Computed values

CaLa2O6Zr [R3] by GAM (remark: doubtful) => hole mass (harmonic mean over directions) 2.590 m_e
PbZrO3 [R-3c], +4.5% shear strain between [1-100] and [0001] by LDA (remark: doubtful) => hole mass (harmonic mean over directions) 0.780 m_e
AgSe2Y [C2/m] by TASK => hole mass (harmonic mean over directions) 0.711 m_e
CaSnO3 [R-3], +0.75% shear strain between [0001] and [1-100] by LMBJ (remark: doubtful) => hole mass (harmonic mean over directions) 2.628 m_e
AlBr4Hg [P-1] by r2SCAN+rVV10 => hole mass (harmonic mean over directions) 1.161 m_e
chalcopyrite MgP2Si [I-42d], -4.5% strain along [110], no Poisson relaxation by r2SCAN => hole mass (harmonic mean over directions) 0.391 m_e, energy relative to the unstrained cell 18.84 meV/atom, uniaxial stress, positive in tension -6.539 GPa
Sc2Se2Te [Immm], -0.5% (001) biaxial strain by r2SCAN => hole mass (harmonic mean over directions) 0.252 m_e, energy relative to the unstrained cell 0.534 meV/atom, mean in-plane stress, positive in tension -0.635 GPa
F5GeK2NaO [I4mm], +2.25% (110) biaxial strain by r2SCAN => hole mass (harmonic mean over directions) 2.796 m_e, energy relative to the unstrained cell 3.249 meV/atom, mean in-plane stress, positive in tension 2.002 GPa